compound & space group & functional & volume [Å³ per atom] \\
\hline
Ni$_{2}$MoO$_{5}$ & Cc & r²SCAN+U & 10.8 \\